Simulation summary

compound, symmetry, system, method, remark, result
HfCp2Me2 adsorbed on bare Co(0001), -, "molecular adsorbate, areal density 1.19 nm⁻²", r2SCAN+rVV10, -, net Bader charge of the adsorbate 0.05 e; adsorption-induced work function change -2.28 eV; unsigned net spin moment of the adsorbate by Hirshfeld population analysis 0.08 Bohr magnetons
the reaction Rh(CH2CHCH2)2* + O* → Rh(CH2CHCH2)* + CH2CH(CH2)O* on Rh(211), -, -, RPBE//rev-vdW-DF2, this method puts whole depositions too far uphill, ΔE of reaction with adsorbates at infinite separation 0.89 eV
S_Ni substitutional defect at the Σ5 (210)[001] symmetric tilt GB in NiSi2 (fluorite), -, Γ = 1/1.30 atoms/nm², GGA-PBEsol, not checked against measurements, min E_seg vs. substitutional solute in bulk NiSi2 (E_seg < 0: segregation favored) -2.38 eV
rocksalt magnesium monoxide, -, "P-for-O substitution, defects of charge -1, ignoring scattering from mobile carriers", PBEsol (partly with r2SCAN force constants) + T-matrix and Boltzmann transport, the same calculation in r2SCAN missed its lab check on dopants that give free carriers; the defect's scattering is probably a little low, defect concentration nd that lowers κL by 10% at 300 K 1.9e+19 cm^-3; defect concentration nd that lowers κL by 50% at 300 K 3.5e+20 cm^-3
(-111) surface of β-ZrF4, -, "reaction Zr* + 4 F* + HCOOH(g) → Zr vacancy + ZrF3(HCOO)(g) + HF(g) at a top Zr atom (originally bonded to 6 F), 1.80 nm² supercell", ωB97M-V//r2SCAN+rVV10, r2SCAN+rVV10 missed its lab check on which materials etch, "overall reaction energy, normalized per atom removed 2.95 eV"
gaseous TiF3, -, name: titanium trifluoride, CCSD(T)//ωB97X-D3(BJ), not checked against measurements, AIE 9.40 eV; vertical electron affinity 0.98 eV
"In-Ga-Zn oxide (amorphous, 1:2:1 metal atomic ratio)", -, "Ga atom (bonded to 5 O; 3.53 Å from the defect) at interstitial H (charge -1; as H on metal; nearest metals In at 1.8 Å, Ga at 2.2 Å, Ga at 2.7 Å, Zn at 3.1 Å and In at 3.1 Å)", r²SCAN, "not checked against measurements; a learned potential made the glass; usually not the lowest form at this charge; without the cell's charged background, about 0.2 eV higher per unit of positive charge; with the core hole its sign may differ", initial-state Ga 1s core-level shift (CLS) from the mean Ga binding energy in the defect-free film -0.06 eV; initial-state Ga 1s core-level binding energy shift relative to the same atom in the defect-free structure -0.02 eV
pristine iridium (111) substrate, -, "Cl atom (in Cl3Si; bonded to Si, and to Ir of the surface) of reacted Si2Cl6 (split into Cl2Si (on Ir), Cl3Si (on Ir) and Cl (on Ir)), coverage 0.98 × 10¹⁴ cm⁻²", RPBE ΔSCF on r2SCAN+rVV10 geometries, not checked against measurements; other products may be lower, ΔBE(Cl 2p3/2) vs. Cl bonded to Si in Si2Cl6(g) (adsorbate-free surface work function Φ added) -2.14 eV
TiI_ads → Ti_ads + I_ads on the Si termination of C49-TiSi2(021) (unit cell with a < c < b), -, -, harmonic transition-state theory on RPBE//rev-vdW-DF2, the surface itself rearranges, "lg(k_fwd/s⁻¹) at 200 °C 1.0; lg(k_fwd/s⁻¹) at 300 °C 2.9; lg(k_fwd/s⁻¹) at 400 °C 4.3; lg(k_rev/s⁻¹) at 300 °C, site-normalised, unit coverages 9.3"
zinc-blende GaP, F-43m, "interstitial O, neutral, 1e20 defects/cm³", r2SCAN + T-matrix and Boltzmann transport, "this method missed its lab check; rough, as an atom is too loosely held to be harmonic", average rate of phonon scattering by defects at 0.5 THz 0.0031 ns⁻¹; average rate of phonon scattering by defects at 1 THz 11 ns⁻¹; average rate of phonon scattering by defects at 1.5 THz 1.4 ns⁻¹; average rate of phonon scattering by defects at 2 THz 6.2 ns⁻¹; average rate of phonon scattering by defects at 3 THz 42 ns⁻¹
α-quartz silicon(IV) oxide, -, "Sn-vacancy pair (Sn_Si–V_O), total magnetic moment 1 μB for q = +1 and 0 μB for q = 0", HSE, one charge is never the lowest (negative U), transition level ε(0/+1) measured from the VBM 1.81 eV; transition level ε(0/+1) measured down from the CBM 6.01 eV
the gas-phase reaction NiI2 + SiH4 → NiHI + SiH3I, -, -, PBE0-D3(BJ), not checked against measurements, reaction enthalpy at 298 K 91.6 kJ mol⁻¹; ΔS_rxn at 298 K and 1 bar 35 J/(mol K)
*CHOH → *HCO + *H over Mo(110), -, -, r2SCAN+rVV10//rev-vdW-DF2, the same calculation in rev-vdW-DF2 missed its lab check, activation energy from the adsorbed reactant 0.69 eV
(31-41) TB in AlB2-type TiB2, -, -, r²SCAN, not checked against measurements, separation energy per unit area with respect to the crystal's relaxed free surfaces 4.80 J m⁻²; single-crystal cleavage work parallel to the boundary planes 8.41 J m⁻²
"aqueous oxidation of the Si-H bond of Si(OH)-H on an edge of a ten-atom cage cut from silicon and capped with H, as on a (100) face (a cluster model of silicon) by H2O2", -, "stepwise oxidation mechanism, 3 additional explicit waters, etchant concentration 1 mol/L", ωB97M-V/SMD//B3LYP-D4, this method missed its lab check, "electronic energy of the entrance-channel complex relative to the separated-reactant asymptote -38.9 kJ mol⁻¹; electronic energy change from the isolated reactants to the first TS (silicon–oxygen bond formation and hydrogen transfer) 9.4 kJ mol⁻¹; Eel(adduct intermediate) − Eel(separated reactants) 8.3 kJ mol⁻¹; electronic energy of the second transition state relative to the separated reactants (H-O forms, Si-H breaks, O-O breaks and H transfer) 59.6 kJ/mol; E_elec(PC) rel. to isolated reactants -485.7 kJ mol⁻¹"
gas-phase dissociative electron attachment e⁻ + SiH2(NHtBu)2 → SiH2(NHtBu) + NHtBu⁻, -, -, B2GP-PLYP-D3(BJ)//ωB97X-D3(BJ), not checked against measurements, thermochemical threshold at 0 K 3.54 eV
(334)[1-10] symmetric tilt boundary of C11b-WSi2, -, -, GGA-PBEsol, not checked against measurements, W_sep 3.50 J m⁻²
wurtzite Al0.75Sc0.25N with Zn on 12.5% of the cation sites and compensating vacancies on 4.17% of the N sites, -, "stress-free, one quasi-random Al30Sc12Zn6N46 cell", HSE, the same calculation in r2SCAN+rVV10 missed its lab check, kt^2 17.9 %
β-gallium sesquioxide, -, "Ni-for-Ga substitution, 4i Wyckoff site, 6 O neighbours, mean distance 2.00 Å, chemical potentials set to the elemental phases", HSE, a hybrid suits this metal reservoir poorly; not checked against measurements, "E_form (EF at midgap) 2.40 eV; preferred defect charge q with the electron chemical potential at mid-gap -1 e; formation energy (charge +1, Fermi level at VBM) 1.68 eV; formation energy (charge 0, Fermi level at VBM) 2.74 eV; formation energy (charge -1, Fermi level at VBM) 4.51 eV"
"SF6 adsorption on fluorinated monoclinic HfO2(001), bridging F coverage 7.6 nm⁻²", -, "molecular adsorbate, areal density 0.95 nm⁻²", HSE06-D3//r2SCAN+rVV10, "not checked against measurements; one of several forms of this termination; the surface is metastable, as it has a lower form", ΔE_ads (negative means binding) -0.35 eV
the gas-phase reaction Ru(CH2CHCH2)2(cod) → Ru(cod) + CH2CHCH2CH2CHCH2, -, "cod: 1,5-cyclooctadiene", PBE0-D3(BJ), the same calculation in ωB97M-V missed its lab check on main-group barriers; the saddle lies below the separated products, "activation enthalpy of an individual reaction step at 298 K 238.8 kJ mol⁻¹; ΔS‡(298 K, 1 bar), single step 10 J/(mol K)"
gaseous In(triaz), -, "triaz: 1,3-diisopropyltriazenido", PBE0-D3(BJ), -, "coordination bond length In-N, central atom to ligand 2.354 angstrom; intrinsic atomic orbital charge on the central In 0.33 e; q_Bader(In), central atom 0.66 e"
hydrogen-passivated Si0.5Ge0.5(100)-(2×1) surface with a single H on every dimer atom, -, "reaction Si-H* + SiMe3(NMe2) → Si-NMe2* + SiHMe3 (SiMe3(NMe2) = (dimethylamino)trimethylsilane), surface cell area 1.22 nm²", rev-vdW-DF2//r2SCAN+rVV10, r2SCAN+rVV10 missed its lab check on barriers; one random arrangement of the alloy, activation barrier from the adsorbed state 1.23 eV; transition-state energy referenced to the reactants at infinite separation 0.78 eV
amorphous TiO2 with 4.1×10¹⁴ OH/cm², -, "reaction O-H* + Ru(cymene)(chd) → O-Ru(chd)(cymene·H)* (Ru(cymene)(chd) = (1,3-cyclohexadiene)(p-cymene)ruthenium), A = 1.46 nm², P = 10 Pa", transition-state theory on optB88-vdW//r2SCAN+rVV10, r2SCAN+rVV10 missed its lab check on sticking probabilities; a lower path may exist; one patch of a glass that a learned potential made; with estimated vibrations, log10[k(250 °C)/s⁻¹] for the adsorbed precursor state reacting -1.8